First-principles data

InGa3BP5 (space group R3m) | BEEF-vdW (remark: doubtful: it includes the strain energy of another functional's geometry) | ΔEf: -0.17 eV/atom
trigonal Sn2GeS6 (space group P-3m1, #164) | TPSS | hole effective mass mh* harmonically averaged over directions: 1.286 m0